Relaxed structures from a DFT study of these cases:
- interstitial B in Ti5Si3 (P63/mcm)
- a neutral Si vacancy in Ti5Si3 (P63/mcm)
- B trapped at a vacancy of Si in Ti5Si3 (P63/mcm)
- a neutral Ti vacancy in Ti5Si3 (P63/mcm); the lowest of the inequivalent Ti sites
- B trapped at a vacancy of Ti in Ti5Si3 (P63/mcm); the lowest of the inequivalent Ti sites, B next to 1 Si and 8 Ti, one Si atom moved from its own site to a site of Ti
- B migration by the interstitial mechanism in Ti5Si3 (P63/mcm)

They can include metastable forms, forms that only their symmetry keeps from distorting, and reference structures, such as a clean host or a free molecule. Many lattices were held, and may come from another functional. Learned potentials proposed many of the starting structures, and made any amorphous part.

A supercell (1 B, 54 Si and 90 Ti atoms), relaxed in r2SCAN:
145
Lattice="11.1739 -6.4512 0 0 -12.9025 0 0 0 -15.3383" pbc="T T T"
Ti 10.245 -17.745 -14.056
Si 8.91 -15.433 -14.07
Ti 6.525 -14.502 -14.057
Ti 1.858 -12.903 -14.056
Si 4.527 -12.902 -14.07
Ti 9.299 -12.902 -14.057
Ti 6.524 -11.301 -14.058
Si 1.463 -10.369 -14.064
Si 8.909 -10.372 -14.07
Si 5.202 -9.009 -14.054
Ti 10.245 -8.061 -14.057
Ti 2.811 -8.038 -14.056
Si 0.773 -6.451 -14.053
Ti 5.56 -6.452 -14.057
Si 8.249 -6.451 -14.065
Ti 2.809 -4.865 -14.057
Si 5.201 -3.895 -14.052
Si 1.464 -2.535 -14.066
Ti 7.459 -17.202 -12.775
Ti 11.167 -15.06 -12.775
Ti 3.721 -15.044 -12.775
Ti 3.722 -10.759 -12.775
Ti 11.167 -10.745 -12.775
Ti 7.458 -8.603 -12.775
Si 9.716 -16.829 -11.495
Si 5.989 -15.431 -11.512
Ti 8.38 -14.516 -11.505
Si 2.914 -12.903 -11.497
Ti 5.585 -12.903 -11.505
Si 10.369 -12.903 -11.511
Ti 0.929 -11.293 -11.5
Ti 8.381 -11.288 -11.505
Si 5.989 -10.373 -11.51
Si 2.265 -8.978 -11.502
Si 9.717 -8.975 -11.496
Ti 4.656 -8.065 -11.483
Ti 1.859 -6.451 -11.482
Si 6.643 -6.452 -11.5
Ti 9.316 -6.451 -11.5
Ti 4.657 -4.836 -11.482
Si 2.264 -3.923 -11.502
Ti 0.928 -1.608 -11.5
Ti 3.725 -10.752 -10.223
Ti -0.001 -8.601 -10.223
Ti 7.449 -8.603 -10.223
Ti -0.001 -4.302 -10.223
Ti 7.448 -4.3 -10.223
Ti 3.726 -2.151 -10.223
Ti 10.243 -17.742 -8.944
Si 8.909 -15.431 -8.948
Ti 6.519 -14.515 -8.947
Ti 1.863 -12.903 -8.944
Si 4.532 -12.902 -8.949
Ti 9.311 -12.903 -8.947
Ti 6.519 -11.292 -8.947
Si 1.459 -10.375 -8.947
Si 8.908 -10.376 -8.948
Si 5.184 -8.98 -8.944
Ti 2.792 -8.066 -8.944
Ti 10.242 -8.065 -8.944
Si 0.806 -6.451 -8.943
Ti 5.589 -6.452 -8.943
Si 8.255 -6.451 -8.948
Ti 2.793 -4.838 -8.945
Si 5.183 -3.924 -8.943
Si 1.46 -2.529 -8.948
Ti 3.725 -10.753 -7.67
Ti -0.001 -8.602 -7.669
Ti 7.45 -8.602 -7.67
Ti -0.001 -4.301 -7.669
Ti 7.45 -4.301 -7.67
Ti 3.725 -2.15 -7.67
Si 9.714 -16.826 -6.391
Si 5.99 -15.43 -6.392
Ti 8.38 -14.515 -6.395
Si 2.917 -12.903 -6.391
Ti 5.586 -12.902 -6.395
Si 10.368 -12.903 -6.392
Ti 0.931 -11.29 -6.392
Ti 8.381 -11.289 -6.395
Si 5.989 -10.374 -6.392
Si 2.266 -8.979 -6.396
Si 9.716 -8.978 -6.391
Ti 4.656 -8.065 -6.395
Ti 1.86 -6.451 -6.394
Si 6.643 -6.452 -6.395
Ti 9.312 -6.451 -6.392
Ti 4.657 -4.836 -6.395
Si 2.265 -3.923 -6.395
Ti 0.93 -1.611 -6.392
Ti 3.723 -10.752 -5.116
Ti 0.001 -8.603 -5.116
Ti 7.45 -8.601 -5.116
Ti 0 -4.301 -5.116
Ti 7.449 -4.302 -5.116
Ti 3.724 -2.151 -5.116
Ti 2.792 -8.067 -3.855
Ti 5.589 -6.451 -3.854
Ti 2.793 -4.838 -3.854
Ti 10.242 -17.741 -3.834
Si 8.907 -15.428 -3.843
Ti 6.521 -14.511 -3.84
Ti 1.864 -12.903 -3.834
Si 4.535 -12.902 -3.842
Ti 9.308 -12.903 -3.84
Ti 6.521 -11.295 -3.839
Si 1.46 -10.375 -3.828
Si 8.907 -10.379 -3.842
Si 5.184 -8.98 -3.837
Ti 10.242 -8.066 -3.834
Si 0.807 -6.452 -3.837
Si 8.255 -6.451 -3.829
Si 5.183 -3.924 -3.837
Si 1.461 -2.53 -3.829
Ti 7.454 -17.197 -2.564
Ti 11.166 -15.055 -2.563
Ti 3.728 -15.045 -2.564
Ti 3.727 -10.76 -2.563
Ti 11.167 -10.751 -2.563
Ti 7.455 -8.608 -2.564
Si 9.713 -16.823 -1.269
Si 5.988 -15.436 -1.276
Ti 8.379 -14.512 -1.283
Si 2.922 -12.903 -1.269
Ti 5.591 -12.902 -1.283
Si 10.374 -12.902 -1.276
Ti 0.925 -11.301 -1.282
Ti 8.378 -11.293 -1.283
Si 5.986 -10.368 -1.275
Si 2.25 -9.008 -1.283
Si 9.714 -8.982 -1.27
Ti 4.642 -8.039 -1.279
Si 6.678 -6.451 -1.286
Ti 9.326 -6.452 -1.283
Ti 1.892 -6.45 -1.282
Ti 4.643 -4.862 -1.282
Si 2.248 -3.894 -1.283
Ti 0.925 -1.602 -1.282
Ti 3.725 -10.745 0
Ti 0.006 -8.598 0
Ti 7.444 -8.598 -0.001
B 3.726 -6.45 0
Ti 0.004 -4.305 0
Ti 7.442 -4.305 0
Ti 3.727 -2.158 0

A supercell (1 B, 53 Si and 90 Ti atoms), relaxed in r2SCAN:
144
Lattice="11.1739 -6.4512 0 0 -12.9025 0 0 0 -15.3383" pbc="T T T"
Ti 10.241 -17.736 -14.061
Si 8.908 -15.428 -14.062
Ti 6.512 -14.524 -14.062
Ti 1.855 -12.896 -14.064
Si 4.521 -12.92 -14.088
Ti 9.323 -12.902 -14.062
Ti 6.526 -11.303 -14.07
Si 1.457 -10.369 -14.061
Si 8.929 -10.375 -14.088
Si 5.19 -8.989 -14.064
Ti 2.802 -8.058 -14.06
Ti 10.241 -8.054 -14.064
Ti 5.578 -6.455 -14.06
Si 0.818 -6.444 -14.07
Si 8.252 -6.446 -14.061
Ti 2.771 -4.798 -14.145
Si 5.173 -3.929 -14.07
Si 1.445 -2.503 -13.983
Ti 3.735 -15.05 -12.786
Ti 3.726 -10.761 -12.789
Ti 11.167 -10.759 -12.786
Ti 0.004 -8.592 -12.786
Ti 7.457 -8.607 -12.789
Ti 7.44 -4.299 -12.786
Si 9.713 -16.822 -11.508
Si 5.989 -15.43 -11.499
Ti 8.379 -14.512 -11.508
Si 2.917 -12.903 -11.501
Ti 5.583 -12.904 -11.515
Si 10.369 -12.901 -11.499
Ti 0.932 -11.285 -11.505
Ti 8.385 -11.287 -11.515
Si 5.992 -10.378 -11.512
Si 2.27 -8.979 -11.508
Si 9.717 -8.977 -11.501
Ti 4.66 -8.07 -11.506
Si 6.641 -6.454 -11.508
Ti 1.866 -6.449 -11.505
Ti 9.308 -6.449 -11.505
Ti 4.652 -4.84 -11.505
Si 2.262 -3.918 -11.528
Ti 0.929 -1.607 -11.486
Ti 3.727 -10.753 -10.229
Ti 0.003 -8.601 -10.227
Ti 7.45 -8.604 -10.229
Ti 0.006 -4.299 -10.227
Ti 7.448 -4.302 -10.227
Ti 3.721 -2.154 -10.227
Ti 10.243 -17.741 -8.946
Si 8.91 -15.432 -8.948
Ti 6.518 -14.518 -8.946
Ti 1.865 -12.9 -8.946
Si 4.532 -12.904 -8.948
Ti 9.315 -12.903 -8.946
Ti 6.52 -11.291 -8.946
Si 1.461 -10.375 -8.948
Si 8.91 -10.376 -8.948
Si 5.186 -8.982 -8.948
Ti 2.796 -8.065 -8.946
Ti 10.241 -8.065 -8.946
Si 0.809 -6.45 -8.948
Ti 5.588 -6.453 -8.946
Si 8.255 -6.452 -8.948
Ti 2.793 -4.836 -8.946
Si 5.182 -3.925 -8.948
Si 1.459 -2.526 -8.947
Ti 3.728 -10.753 -7.667
Ti 0.003 -8.601 -7.668
Ti 7.45 -8.604 -7.667
Ti 0.005 -4.299 -7.668
Ti 7.448 -4.302 -7.668
Ti 3.722 -2.154 -7.668
Si 9.713 -16.822 -6.387
Si 5.989 -15.431 -6.396
Ti 8.379 -14.512 -6.389
Si 2.917 -12.903 -6.393
Ti 5.584 -12.905 -6.383
Si 10.37 -12.901 -6.396
Ti 0.932 -11.285 -6.392
Ti 8.385 -11.287 -6.383
Si 5.993 -10.378 -6.382
Si 2.27 -8.979 -6.388
Si 9.717 -8.977 -6.393
Ti 4.66 -8.071 -6.391
Si 6.642 -6.455 -6.388
Ti 1.867 -6.449 -6.392
Ti 9.308 -6.449 -6.392
Ti 4.652 -4.84 -6.392
Si 2.262 -3.917 -6.366
Ti 0.929 -1.607 -6.406
Ti 3.735 -15.05 -5.108
Ti 3.726 -10.761 -5.106
Ti 11.167 -10.759 -5.108
Ti 0.004 -8.592 -5.109
Ti 7.457 -8.606 -5.106
Ti 7.44 -4.299 -5.109
Si 1.446 -2.503 -3.91
Ti 10.241 -17.736 -3.836
Si 8.908 -15.428 -3.833
Ti 6.513 -14.524 -3.834
Ti 1.855 -12.895 -3.832
Si 4.522 -12.92 -3.806
Ti 9.323 -12.902 -3.834
Ti 6.526 -11.303 -3.825
Si 1.457 -10.369 -3.834
Si 8.929 -10.376 -3.807
Si 5.19 -8.989 -3.831
Ti 2.802 -8.058 -3.838
Ti 10.241 -8.054 -3.832
Ti 5.578 -6.455 -3.838
Si 0.818 -6.444 -3.825
Si 8.252 -6.446 -3.834
Si 5.173 -3.93 -3.825
Ti 2.771 -4.798 -3.749
Ti 7.444 -17.198 -2.557
Ti 11.172 -15.045 -2.557
Ti 3.717 -10.758 -2.551
Ti 7.459 -8.598 -2.551
Ti 0.103 -4.273 -2.535
Ti 3.65 -2.226 -2.535
Si 9.709 -16.815 -1.279
Si 5.965 -15.438 -1.278
Ti 8.37 -14.496 -1.277
Si 2.908 -12.926 -1.279
Ti 5.575 -12.906 -1.277
Si 10.388 -12.884 -1.279
Ti 0.928 -11.29 -1.277
Ti 8.391 -11.281 -1.277
Si 5.991 -10.376 -1.278
Si 2.264 -8.953 -1.279
Si 9.742 -8.981 -1.278
Ti 4.657 -8.065 -1.277
Ti 1.896 -6.365 -1.277
Si 6.623 -6.436 -1.279
Ti 9.315 -6.448 -1.277
Ti 4.565 -4.824 -1.277
B 2.316 -4.011 -1.278
Ti 1.002 -1.734 -1.276
Ti 7.444 -17.198 -0.001
Ti 11.173 -15.045 -0.001
Ti 3.717 -10.758 -0.006
Ti 7.459 -8.598 -0.006
Ti 0.103 -4.273 -0.021
Ti 3.65 -2.225 -0.021

A supercell (1 B, 54 Si and 89 Ti atoms), relaxed in r2SCAN:
144
Lattice="11.1739 -6.4512 0 0 -12.9025 0 0 0 -15.3383" pbc="T T T"
Ti 10.244 -17.742 -14.052
Si 8.908 -15.436 -14.068
Ti 1.866 -12.906 -14.069
Si 4.531 -12.908 -14.09
Ti 9.306 -12.906 -14.059
Ti 6.525 -11.295 -14.069
Si 1.462 -10.383 -14.077
Si 8.924 -10.374 -14.085
Si 5.183 -8.986 -14.079
Ti 2.792 -8.064 -14.053
Ti 10.235 -8.05 -14.074
Si 0.799 -6.461 -14.068
Ti 5.566 -6.449 -14.063
Si 8.246 -6.441 -14.07
Ti 2.76 -4.842 -14.114
Si 5.195 -3.926 -14.055
Ti 6.538 -14.506 -14.047
Si 1.399 -2.536 -13.96
Ti 3.728 -15.043 -12.89
Ti 3.726 -10.752 -12.787
Ti 11.154 -10.778 -12.781
Ti 0.003 -8.608 -12.784
Ti 7.452 -8.602 -12.79
Ti 7.456 -4.304 -12.777
Si 9.714 -16.827 -11.499
Si 5.974 -15.429 -11.517
Ti 8.372 -14.516 -11.508
Si 2.924 -12.911 -11.519
Ti 5.582 -12.902 -11.528
Si 10.366 -12.911 -11.497
Ti 0.932 -11.294 -11.509
Ti 8.383 -11.291 -11.517
Si 5.993 -10.377 -11.506
Si 2.268 -8.98 -11.502
Si 9.713 -8.978 -11.502
Ti 4.656 -8.069 -11.51
Si 6.636 -6.454 -11.504
Ti 9.305 -6.451 -11.507
Ti 1.867 -6.447 -11.508
Ti 4.649 -4.833 -11.534
Si 2.263 -3.908 -11.55
Ti 0.93 -1.607 -11.503
Ti 3.718 -2.154 -10.251
Ti 3.725 -10.759 -10.23
Ti 0.001 -8.604 -10.224
Ti 7.448 -8.601 -10.23
Ti 0.01 -4.3 -10.229
Ti 7.442 -4.297 -10.227
Ti 6.511 -14.521 -8.953
Ti 1.867 -12.903 -8.954
Si 4.53 -12.91 -8.957
Si 8.913 -10.373 -8.95
Si 5.185 -8.985 -8.951
Ti 2.79 -4.834 -8.953
Si 5.174 -3.922 -8.96
Si 1.462 -2.524 -8.955
Ti 10.239 -17.74 -8.944
Si 8.907 -15.43 -8.945
Ti 9.316 -12.901 -8.945
Ti 6.521 -11.295 -8.946
Si 1.459 -10.377 -8.947
Ti 2.793 -8.068 -8.947
Ti 10.241 -8.06 -8.948
Si 0.808 -6.45 -8.945
Ti 5.58 -6.453 -8.947
Si 8.25 -6.448 -8.947
Ti 3.727 -10.759 -7.669
Ti 0 -8.601 -7.665
Ti 7.449 -8.602 -7.668
Ti 0.01 -4.294 -7.667
Ti 7.438 -4.297 -7.668
Ti 3.721 -2.152 -7.672
Si 9.704 -16.818 -6.386
Si 5.982 -15.425 -6.388
Ti 8.375 -14.504 -6.388
Si 2.915 -12.905 -6.391
Ti 5.58 -12.904 -6.383
Si 10.371 -12.896 -6.392
Ti 0.925 -11.288 -6.393
Ti 8.387 -11.282 -6.381
Si 5.993 -10.377 -6.384
Si 2.268 -8.981 -6.388
Si 9.718 -8.973 -6.392
Ti 4.658 -8.072 -6.393
Si 6.637 -6.452 -6.39
Ti 1.869 -6.448 -6.387
Ti 9.303 -6.445 -6.39
Ti 4.649 -4.836 -6.39
Si 2.265 -3.914 -6.356
Ti 0.931 -1.608 -6.402
Ti 3.733 -15.043 -5.098
Ti 3.725 -10.763 -5.109
Ti 11.171 -10.75 -5.101
Ti 0.002 -8.591 -5.107
Ti 7.457 -8.602 -5.108
Ti 7.43 -4.295 -5.107
Si 1.457 -2.5 -3.894
Ti 10.236 -17.732 -3.834
Si 8.903 -15.422 -3.838
Ti 6.504 -14.527 -3.811
Ti 1.861 -12.894 -3.82
Si 4.518 -12.92 -3.796
Ti 9.318 -12.897 -3.83
Ti 6.525 -11.301 -3.825
Si 1.454 -10.37 -3.837
Si 8.928 -10.368 -3.805
Si 5.19 -8.981 -3.838
Ti 2.8 -8.057 -3.836
Ti 10.249 -8.044 -3.826
Si 0.815 -6.445 -3.822
Ti 5.57 -6.448 -3.837
Si 8.25 -6.441 -3.836
Si 5.162 -3.921 -3.814
Ti 2.765 -4.787 -3.708
Ti 7.438 -17.192 -2.556
Ti 11.168 -15.051 -2.555
Ti 3.722 -10.737 -2.563
Ti 7.457 -8.588 -2.552
Ti 0.093 -4.274 -2.529
Ti 3.665 -2.222 -2.475
Si 9.705 -16.823 -1.27
Si 5.953 -15.428 -1.258
Ti 8.361 -14.499 -1.274
Si 2.94 -12.914 -1.309
Ti 5.617 -12.873 -1.295
Si 10.378 -12.892 -1.278
Ti 0.925 -11.32 -1.277
Ti 8.383 -11.281 -1.279
Si 5.988 -10.358 -1.274
Si 2.259 -8.97 -1.27
Si 9.741 -8.98 -1.276
Ti 4.648 -8.053 -1.285
Ti 9.31 -6.45 -1.285
Ti 1.879 -6.39 -1.268
Si 6.62 -6.43 -1.272
Ti 4.566 -4.829 -1.271
B 2.257 -4.06 -1.261
Ti 1.013 -1.749 -1.272
Si 3.411 -2.569 -0.059
Ti 7.41 -17.179 0
Ti 11.169 -15.055 -0.001
Ti 3.722 -10.797 -0.012
Ti 7.459 -8.592 -0.006
Ti 0.087 -4.29 -0.016
